At the optB88-vdW level, orthorhombic AlGaRhRuTa2 [Amm2] (remark: doubtful: it includes the strain energy of another functional's geometry) shows an alloy formation enthalpy from the P-6m2 parent compounds Ta2Rh2GaAl and Ta2Ru2GaAl of -15.03 meV atom⁻¹.